DFT results

## vapor-phase GeH₂ insertion into a bond of SiF₄ producing GeH₂FSiF₃
transition-state theory with Eckart tunneling on r2SCAN-D4//ωB97X-D3(BJ) results
remark: the same calculation in ωB97M-V missed its lab check on rates; may be far slower at low pressure
log10(k_∞/cm³ molecule⁻¹ s⁻¹) at 100 °C: -16.8
log10(k_∞/cm³ molecule⁻¹ s⁻¹) at 200 °C: -16.0
log10(k_∞/cm³ molecule⁻¹ s⁻¹) at 300 °C: -15.4
log10(k_∞/cm³ molecule⁻¹ s⁻¹) at 400 °C: -14.9

## reaction Ti(CH₃)Cl₃(g) + Si₂Cl₆(g) → Ti(SiCl₃)(CH₃)Cl₂(g) + SiCl₄(g)
transition-state theory with Eckart tunneling on PW6B95-D3(BJ)//ωB97X-D3(BJ) results
remark: not checked against measurements
log10(k_∞/cm³ molecule⁻¹ s⁻¹) at 100 °C: -42.3
log10(k_∞/cm³ molecule⁻¹ s⁻¹) at 200 °C: -36.8
log10(k_∞/cm³ molecule⁻¹ s⁻¹) at 300 °C: -33.1
log10(k_∞/cm³ molecule⁻¹ s⁻¹) at 400 °C: -30.5